Computed values

According to HSE06, orthorhombic Sr₂AgGa [Amm2] has a calculated band gap of 0.00 eV.
At the DD-RSH-CAM level, monoclinic Cs₆H₄IBr [C2/m] shows a calculated band gap of 5.29 eV.
According to HSE06, monoclinic GaAl₃PN₂As [Pm] has a calculated band gap of 0.50 eV.
At the HSE12s+SOC level, rhombohedral CsAg₂RhF₆ [R3̄] (+1.6% strain along the [112̄0] axis, no transverse cell relaxation) shows a calculated band gap of 4.46 eV.
According to HSE06, BaSr3Sn4O12 [P4/mmm] has a calculated band gap of 2.93 eV.
According to PBEsol, cubic MgPo (magnesium polonide) [F4̄3m] has a calculated band gap of 1.09 eV.
According to rMS-RPBEl, rhombohedral Ag₃NbS₃Se [R3m] has a calculated band gap of 1.72 eV.
At the DD-r²SCANH level, cubic ordered CsCl₀.₂₅Br₀.₇₅ [Pm3̄m] shows a calculated band gap of 7.61 eV.
According to WC, rhombohedral ordered Ga₀.₅In₀.₅S [R3m] (fixed ScInS₂ cell) (remark: doubtful: the gap is so narrow that the bands may be crossed or inverted) has a calculated band gap of 0.02 eV.
At the BLYP level, orthorhombic Sr₂ZnSbBi [Pmmn] shows a calculated band gap of 0.00 eV.
At the DD-RSH-CAM level, CsAg2RhCl6 [R-3] shows a calculated band gap of 5.33 eV.
Experiment gives unstrained Ta2O5 (phase not stated) a band gap of 3.9 eV. At the LDA level, orthorhombic Ta₂O₅ (tantalum(V) oxide) [Cmmm] (+2.4% (010) biaxial strain) shows a calculated band gap of 1.86 eV.
According to r²SCAN+D3(BJ), trigonal InGaAlN₃ [P3m1] has a calculated band gap of 1.21 eV.
At the PBEsol+DMFT level, tetragonal TiIrAg₂ [P4/mmm] shows a calculated band gap of 0.00 eV.
According to HSE06, trigonal SnPtS₂Te₂ [P3m1] has a calculated band gap of 0.00 eV.
According to r²SCAN0, monoclinic BeZn₃Se₄ [Pm] (+2.4% (010) biaxial strain) has a calculated band gap of 3.59 eV.